Simulation summary

r²SCAN+rVV10 shifted to the HSE06 gap predicts that C$_3$H$_5$ClCu$_2$N$_4$S [C2/c] has a refractive index extrapolated to infinite wavelength of 1.87, a high-frequency relative permittivity of 3.51, an index of refraction at 589 nm of 1.93, a birefringence Δn at long wavelengths of 0.134, an optical anisotropy Δn (589 nm) of 0.153 and an Abbe number V$_d$ of 19. DFT (r2SCAN) predicts that Sc$_5$NiIn$_4$ [P4/mmm] has an unscreened free-carrier plasma energy ħω_p of 4.00 eV, a lowest bare plasma energy over all polarisations of 3.50 eV, an energy of the lowest plasmon mode of 13.05 eV, a solar absorptance α$_s$ (opaque) of 47 %, a light transmittance τ$_v$ of a 10 nm layer of 27 % and a hyperbolic window width of 0.00 eV. r²SCAN shifted to the HSE06 gap predicts that Na2Be2Si3O9 [Pnma] has a refractive index extrapolated to infinite wavelength of 1.53, a high-frequency relative permittivity of 2.33, an index of refraction at 589 nm of 1.54, a birefringence Δn at long wavelengths of 0.019, an optical anisotropy Δn (589 nm) of 0.020 and an Abbe number V$_d$ of 80. r²SCAN+U shifted to the HSE06 gap gives KBeCrO$_3$ [P2$_1$/m] a refractive index extrapolated to infinite wavelength of 1.78, a high-frequency relative permittivity of 3.18, an index of refraction at 589 nm of 1.81, a birefringence Δn at long wavelengths of 0.124, an optical anisotropy Δn (589 nm) of 0.136 and an Abbe number V$_d$ of 40. hybrid DFT (HSE06) gives Na$_6$Ni$_3$MnSb$_2$O$_{12}$ [P2] a theoretical electronic band gap E$_g$ with SOC included of 2.83 eV. DFT (r2SCAN) predicts that KV$_2$TeO$_8$ [C2/m] has a light transmittance τ$_v$ of a 10 nm layer of 94 %, a hyperbolic window width of 0.69 eV and a mean ε2 over 800–2500 nm (interband only, no Drude term) of 1.1. DFT (r2SCAN) predicts that K$_2$SrV$_4$O$_{12}$ [P4/nbm] has a density of states effective mass for electrons of 8.1 m₀, an effective density of states at the conduction band edge at 300 K of 5.8e+20 cm^-3, an energy separation between the two lowest conduction bands of 0.00 eV, an effective hole mass of 11 m₀, a DOS effective mass m*$_{DOS}$ (holes) of 11 m₀ and an effective density of states for holes at T = 300 K of 8.8e+20 cm^-3. DFT (r2SCAN) gives Y$_2$Bi$_2$O$_7$ [P2$_1$] an average Y Bader charge of 2.26 e, an average Bi Bader charge of 2.25 e and an average O Bader charge of -1.29 e. r²SCAN+U+rVV10 gives KNa2CrBr6 [R3] a ΔE$_f$ of -1.46 eV per atom. r²SCAN+rVV10 predicts that NdBrF2 [R-3m] (remark: 4f levels left out) has a theoretical direct band gap of 5.51 eV. DFT (r2SCAN) gives Sc$_2$Pd$_3$Si$_5$ [Ibam] a mean Sc Bader volume of 11.9 Å³, a mean Pd Bader volume of 20.4 Å³ and a mean Si Bader volume of 15.1 Å³. r²SCAN+rVV10 shifted to the HSE06 gap gives C$_{24}$H$_{38}$N$_2$O$_4$ [P$\bar{1}$] an energy at which direct absorption first reaches 1 per micrometre of 3.87 eV, a theoretical absorption threshold measured from the band-gap energy of 0.00 eV, an energy at which direct absorption first reaches 10 per micrometre of 3.89 eV, a direct absorption coefficient at 589 nm of 0.00 per μm and an ideal solar cell efficiency η (thickness L = 0.5 μm, direct absorption) of 0.1 %.